r2SCAN+rVV10 predicts that Sr2Pd3Sb3 (Immm) has a mean Bader basin volume (Sr) of 19.6 Å³, a mean Bader basin volume (Pd) of 23.8 Å³ and a mean Bader basin volume (Sb) of 28.8 Å³. r2SCAN+U gives Ba2PuTaO6 (C2/m) a mean Bader basin volume (Ba) of 23.3 Å³, a mean Bader basin volume (Pu) of 17.4 Å³, a mean Bader basin volume (Ta) of 9.0 Å³ and a mean Bader basin volume (O) of 14.1 Å³. r2SCAN predicts that CoNiIr (C2/m) has a mean Bader basin volume (Co) of 10.0 Å³, a mean Bader basin volume (Ni) of 10.3 Å³ and a mean Bader basin volume (Ir) of 16.1 Å³. r2SCAN+U predicts that Cu2Mn2O7 (Fdd2) has a mean Bader basin volume (Cu) of 9.8 Å³, a mean Bader basin volume (Mn) of 7.6 Å³ and a mean Bader basin volume (O) of 13.6 Å³. r2SCAN+rVV10 predicts that TlSmGeS4 (P2_1/m) has a mean Bader basin volume (Tl) of 29.9 Å³, a mean Bader basin volume (Sm) of 17.9 Å³, a mean Bader basin volume (Ge) of 11.9 Å³ and a mean Bader basin volume (S) of 28.7 Å³. r2SCAN+rVV10 gives SmDyNBrCl2 (C2/m) a mean Bader basin volume (Sm) of 17.4 Å³, a mean Bader basin volume (Dy) of 15.0 Å³, a mean Bader basin volume (N) of 17.1 Å³, a mean Bader basin volume (Br) of 36.7 Å³ and a mean Bader basin volume (Cl) of 27.2 Å³. r2SCAN gives In2F3 (P-1) a mean Bader basin volume (In) of 21.9 Å³ and a mean Bader basin volume (F) of 15.7 Å³. r2SCAN predicts that TiFe6Sn6 (P6/mmm) has a mean Bader basin volume (Ti) of 12.7 Å³, a mean Bader basin volume (Fe) of 13.1 Å³ and a mean Bader basin volume (Sn) of 21.3 Å³. r2SCAN+rVV10 predicts that Cs2LiLuAs2 (Ibam) has a mean Bader basin volume (Cs) of 39.2 Å³, a mean Bader basin volume (Li) of 4.3 Å³, a mean Bader basin volume (Lu) of 17.3 Å³ and a mean Bader basin volume (As) of 46.2 Å³. r2SCAN+rVV10 predicts that Ag2SiTe3 (Cmc2_1) has a mean Bader basin volume (Ag) of 24.8 Å³, a mean Bader basin volume (Si) of 17.0 Å³ and a mean Bader basin volume (Te) of 37.6 Å³. r2SCAN+U predicts that KLiMnO2 (C2/m) has a mean Bader basin volume (K) of 18.4 Å³, a mean Bader basin volume (Li) of 2.9 Å³, a mean Bader basin volume (Mn) of 12.4 Å³ and a mean Bader basin volume (O) of 16.7 Å³. r2SCAN+U+rVV10 predicts that Rb3Mn2Br2Cl5 (I4/mmm) has a mean Bader basin volume (Rb) of 27.7 Å³, a mean Bader basin volume (Mn) of 11.2 Å³, a mean Bader basin volume (Br) of 43.8 Å³ and a mean Bader basin volume (Cl) of 29.0 Å³. r2SCAN+rVV10 predicts that Sr6N3I2Cl (P-3m1) has a mean Bader basin volume (Sr) of 19.3 Å³, a mean Bader basin volume (N) of 23.3 Å³, a mean Bader basin volume (I) of 42.8 Å³ and a mean Bader basin volume (Cl) of 31.9 Å³. r2SCAN gives La4AlSn3 (Pmm2) a mean Bader basin volume (La) of 27.3 Å³, a mean Bader basin volume (Al) of 29.7 Å³ and a mean Bader basin volume (Sn) of 38.3 Å³. r2SCAN+U gives CoMnTeO6 (P4_2nm) a mean Bader basin volume (Co) of 8.4 Å³, a mean Bader basin volume (Mn) of 6.9 Å³, a mean Bader basin volume (Te) of 8.7 Å³ and a mean Bader basin volume (O) of 11.6 Å³. r2SCAN predicts that Gd3InN (Pm-3m) has a mean Bader basin volume (Gd) of 19.9 Å³, a mean Bader basin volume (In) of 41.4 Å³ and a mean Bader basin volume (N) of 14.7 Å³. r2SCAN predicts that RuIrO4 (I4_1md) has a mean Bader basin volume (Ru) of 10.8 Å³, a mean Bader basin volume (Ir) of 12.0 Å³ and a mean Bader basin volume (O) of 10.1 Å³. r2SCAN+rVV10 predicts that potassium germanium bromide (KGeBr3) (Pna2_1) has a mean Bader basin volume (K) of 22.1 Å³, a mean Bader basin volume (Ge) of 19.2 Å³ and a mean Bader basin volume (Br) of 39.7 Å³. r2SCAN+rVV10 predicts that Ag2Ga12Te19 (P1) has a mean Bader basin volume (Ag) of 25.2 Å³, a mean Bader basin volume (Ga) of 17.7 Å³ and a mean Bader basin volume (Te) of 41.6 Å³. r2SCAN+U+rVV10 gives CaMnI4 (C2/m) a mean Bader basin volume (Ca) of 14.2 Å³, a mean Bader basin volume (Mn) of 14.0 Å³ and a mean Bader basin volume (I) of 48.4 Å³. r2SCAN gives CaBe2As2 (P-3m1) a mean Bader basin volume (Ca) of 13.3 Å³, a mean Bader basin volume (Be) of 2.8 Å³ and a mean Bader basin volume (As) of 34.7 Å³. r2SCAN predicts that LaUBe26 (F432) has a mean Bader basin volume (La) of 19.9 Å³, a mean Bader basin volume (U) of 20.8 Å³ and a mean Bader basin volume (Be) of 9.0 Å³. r2SCAN predicts that Ca5ZnO6 (C2/m) has a mean Bader basin volume (Ca) of 11.3 Å³, a mean Bader basin volume (Zn) of 10.7 Å³ and a mean Bader basin volume (O) of 14.9 Å³. r2SCAN predicts that PbTaSbO6 (P-31c) has a mean Bader basin volume (Pb) of 22.3 Å³, a mean Bader basin volume (Ta) of 9.2 Å³, a mean Bader basin volume (Sb) of 9.1 Å³ and a mean Bader basin volume (O) of 15.3 Å³.